Simulation summary

chalcopyrite CdGeAs2 in I-42d / r2SCAN / cell volume per atom 25.3 Å^3/atom
AlLiK2H6 in R-3m, point defect Na_{Li}, 1 in 4 / PBE / lattice parameter a 5.654 angstrom / length of lattice vector c 27.91 angstrom / mean dopant-site bond length (CN = 6) 2.212 angstrom / atomic volume change ΔΩ/Ω0 3.540 %
PtRu2 in R32, point defect Ni_{Pt}, 25% Ni / PBEsol / lattice parameter a 4.669 angstrom / length of lattice vector c 12.89 angstrom / mean dopant-site bond length (CN = 12) 2.650 angstrom / atomic volume change ΔΩ/Ω0 -2.496 %
(001)-oriented Ta2HfC3 surface in Immm, 9.6 Å film / PBEsol / density of electronic states g(E) within roughly 0.2 eV on either side of the Fermi level 0.359 states/eV per atom
In5GaAs6 in Cm / PBEsol / theoretical band-gap energy 0.00 eV
Si3GeCSn in P1 / PBEsol / cell volume per atom 18.6 Å^3/atom
(11-20)-oriented Si2GeSn surface in P3m1, 6.1 Å film, hydrogen-capped / AM05 / theoretical Eg^dir 2.107 eV
La2ScInO6 in P21/c, (010) surface, 11.7 Å film / B3LYP / IP 6.74 eV
Bi3SbSe6, neutral Bi vacancy (site 2 of 3) in a sheet, 20-atom cell / PBE+D3(BJ) (remark: doubtful: the moment doesn't fit the electron count, so bands are partly filled on this k-mesh) / theoretical largest energy gap near the Fermi level 0.517 eV / theoretical E_LUMO − E_HOMO 0.000 eV
(11-20)-oriented YLuO3 surface in P3m1, 5.4 Å film / BLYP / electron affinity χ 1.55 eV
Ta3Nb2C5 in Immm / PET-OMat-S (machine-learned potential) / cell volume per atom 11.3 Å^3/atom
SnGeSb2 in I-42d, Bi substituting for Sn, 25% Bi / r2SCAN (remark: doubtful: the k-mesh, or the interpolation on it, may be too coarse) / density of electronic states g(E) within roughly 0.4 eV on either side of the Fermi level 0.459 states/eV per atom